{"formula": "SrSnTe2", "sg": "R-3m", "xc": "PBEsol", "B_0 [GPa]": 40}